compound & symmetry & system & method & result \\
\hline
HfV$_3$Si$_2$C$_2$ & P3m1, no. 156 & - & DFT-PBEsol & density of states N(E) averaged over approximately E$_F$ ± 0.2 eV 0.531 states/eV per atom; VRH shear modulus G 113.0 GPa; Young's modulus (Voigt–Reuss–Hill average) 286.1 GPa; elastic stiffness coefficient c$_{11}$ 299.1 GPa; elastic stiffness coefficient c$_{12}$ 135.5 GPa; elastic stiffness coefficient c$_{13}$ 159.4 GPa \\
Ru$_5$Al$_3$ & P-6m2, no. 187 & - & PET-OMAD-S (machine-learned potential) & elastic stiffness coefficient c$_{44}$ 6.36 GPa; Hill-averaged Poisson ratio 0.388 \\
MgNbZn$_2$ & Fm-3m, no. 225 & - & DFT (r2SCAN) & ΔH$_f$ 0.11 eV atom⁻¹ \\
Mo$_2$S$_2$SeTe & Cm, no. 8 & under biaxial strain of +1% in the (100) plane & HSEsol & computed band gap 0.99 eV \\